Crystal, Space group, System, Method, Remark, Energy per atom referenced to the R3-ordered phase with 46% unlike pairs [meV per atom]
LuGa2AlO6, R3, R3 order with 23% unlike pairs, PBE+D3, doubtful: it includes the strain energy of another functional's geometry, -1.889